Simulation summary

Sn2STe in R-3m, (11-20) surface plane, 4.3 Å film
functional: PBE
remark: doubtful: it includes the strain energy of another functional's geometry
surface energy: 0.10 J m-2

V3Mn in Cmmm, (010) surface plane, 6.4 Å film
functional: SevenNet-0 (machine-learned potential)
surface energy: 3.25 J m-2

Mg2SSe in P3m1, (11-20) surface plane, 8.3 Å film
functional: SevenNet-l3i5 (machine-learned potential)
surface energy: 0.49 J m-2

ScPdZn in Cmcm, (100) surface, 8.5 Å film
functional: PBEsol
surface energy: 1.61 J m-2

HfTi2V2N5 in Immm, (001) surface plane, 7.5 Å film
functional: PBE
remark: doubtful: it includes the strain energy of another functional's geometry
surface energy: 2.62 J m-2

In3AlGa2P3As3 in P31m, (10-10) surface plane, 18.5 Å film
functional: r2SCAN
remark: doubtful: it includes the strain energy of another functional's geometry
surface energy: 0.48 J m-2

MoP in P-6m2, (11-20) surface plane, 11.2 Å film
functional: SevenNet-l3i5 (machine-learned potential)
surface energy: 1.70 J m-2

SrCaGe in Pnma, (001) surface, 4.6 Å film
functional: SevenNet-l3i5 (machine-learned potential)
surface energy: 0.31 J m-2

AgCuCl2 in P3m1, (11-20) surface plane, 5.9 Å film
functional: PET-MAD-S 1.6 (machine-learned potential)
surface energy: 0.04 J m-2

wurtzite InN in P63mc, (10-10) surface, 6.1 Å film
functional: PBE
remark: doubtful: it includes the strain energy of another functional's geometry
surface energy: 1.17 J m-2

NaAuSe in P63/mmc, (11-20) surface plane, 8.8 Å film
functional: PBEsol
surface energy: 0.16 J m-2

KLuS2 in R-3m, (11-20) surface plane, 4.0 Å film
functional: r2SCAN
surface energy: 0.56 J m-2

gamma′-TiCo3, (111) surface plane, 4.1 Å film
functional: PET-OMat-S (machine-learned potential)
surface energy: 2.18 J m-2

LuTaO4 in P2/c, (001) surface plane, 10.5 Å film
functional: PBE+rVV10L
remark: doubtful: it includes the strain energy of another functional's geometry
surface energy: 1.53 J m-2

Al3Ni2 in R-3m, (10-11) surface plane, 4.7 Å film
functional: PBEsol
surface energy: 1.68 J m-2

Ga2PSb in R3m, (11-20) surface plane, 4.1 Å film
functional: SevenNet-0 (machine-learned potential)
surface energy: 0.33 J m-2

zircon-type BNbO4, (110) surface plane, 4.4 Å film
functional: SevenNet-0 (machine-learned potential)
surface energy: 1.12 J m-2

B2 CoAl in Pm-3m, (110) surface, 10.0 Å film
functional: r2SCAN
remark: doubtful: it includes the strain energy of another functional's geometry
surface energy: 2.47 J m-2

antifluorite Rb2Se in Fm-3m, (110) surface plane, 5.7 Å film
functional: r²SCAN+D3(BJ)-ATM
surface energy: 0.27 J m-2

ZrTiGe2Si2 in C2, (100) surface plane, 6.6 Å film
functional: MACE-MPA-0 (machine-learned potential)
surface energy: 1.46 J m-2

PdNiGe2 in Pmn21, (100) surface plane, 7.0 Å film
functional: PBE
remark: doubtful: it includes the strain energy of another functional's geometry
surface energy: 1.22 J m-2

BaPb3 in R-3m, (0001) surface, 14.3 Å film
functional: SevenNet-l3i5 (machine-learned potential)
surface energy: 0.14 J m-2

Si2N2O in Cmc21, (010) surface plane, 8.3 Å film
functional: PBE+D4
remark: doubtful: it includes the strain energy of another functional's geometry
surface energy: 2.27 J m-2

ZrTaC2 in R-3m, (11-20) surface, 4.8 Å film
functional: PBE
remark: doubtful: it includes the strain energy of another functional's geometry
surface energy: 3.48 J m-2